Simulation summary

With HSE06, we obtain for ZnCo₂Se₄ [Fd3̄m] a calculated band gap of 1.08 eV. Calculations on Bi₂PoO₄Se [P4/mmm] with HSE06 yield a calculated band gap of 1.24 eV.